Simulation summary

Mg2ZnS3 (Cmc21) / DFT-r2SCAN / calculated density: 2.69 g/cm³ / ΔE vs. competing phases: 24 meV atom⁻¹ / cohesive energy Ec: 3.71 eV/atom
HgZr (P4/mmm) / DFT-r2SCAN / calculated density: 11.35 g/cm³ / ΔE vs. competing phases: -50 meV atom⁻¹ / electronic density of states at the Fermi level N(EF): 0.55 per eV per atom
Hf6ON (R-3) / optB86b-vdW / calculated density: 13.39 g/cm³ / ΔE vs. competing phases: -1 meV atom⁻¹ / electronic density of states at the Fermi level N(EF): 0.46 per eV per atom
Al4Ba (I4/mmm) / DFT-r2SCAN / calculated density: 3.45 g/cm³ / cohesive energy Ec: 3.56 eV/atom / electronic density of states at the Fermi level N(EF): 0.232 per eV per atom; vs observed: density = 3.54 g/cm³ (X-ray density)
Ta4N5 (I4/m) / DFT-r2SCAN / calculated density: 13.12 g/cm³ / ΔE vs. competing phases: 52 meV atom⁻¹ / cohesive energy Ec: 7.47 eV/atom / electronic density of states at the Fermi level N(EF): 0.16 per eV per atom
ZrVO4 (P2/c) / DFT-r2SCAN / calculated density: 5.49 g/cm³ / ΔE vs. competing phases: 10 meV atom⁻¹ / cohesive energy Ec: 6.78 eV/atom
Sc4TeS2 (R-3m) / r2SCAN+rVV10 / calculated density: 4.24 g/cm³ / ΔE vs. competing phases: 84 meV atom⁻¹ / cohesive energy Ec: 5.21 eV/atom / electronic density of states at the Fermi level N(EF): 0.50 per eV per atom
Al4Fe3Mn (P4/mmm), non-spin-polarized / DFT-r2SCAN / calculated density: 5.90 g/cm³ / cohesive energy Ec: 3.96 eV/atom / electronic density of states at the Fermi level N(EF): 1.428 per eV per atom
Tm3CS2 (Immm) / DFT-r2SCAN / calculated density: 8.69 g/cm³ / ΔE vs. competing phases: 12 meV atom⁻¹ / electronic density of states at the Fermi level N(EF): 0.23 per eV per atom
CoLaN3 (P4mm), non-spin-polarized / DFT-r2SCAN / calculated density: 6.61 g/cm³ / cohesive energy Ec: 4.67 eV/atom / electronic density of states at the Fermi level N(EF): 0.897 per eV per atom
Sc2InC (P63/mmc) / DFT-r2SCAN / calculated density: 4.85 g/cm³ / ΔE vs. competing phases: 4 meV atom⁻¹ / cohesive energy Ec: 5.19 eV/atom / electronic density of states at the Fermi level N(EF): 0.26 per eV per atom
NaAlSi2N4 (I-4) / DFT-r2SCAN / calculated density: 3.25 g/cm³ / ΔE vs. competing phases: 189 meV atom⁻¹ / cohesive energy Ec: 5.28 eV/atom